Simulation summary

compound	space group	method	degree of elongation of the equilibrium particle shape	equilibrium morphology flatness	relative area of the most exposed facet family in the Wulff construction [%]	⟨γ⟩_Wulff [J/m^2]	formation energy of a 5 nm nanoparticle [eV/atom]	ECS sphericity
monoclinic K₂Cu(C₂H₃O₂N₃)₂·4H₂O	P2₁/c	DFT (r2SCAN)	1.116	1.92	31	0.22	-0.800	0.83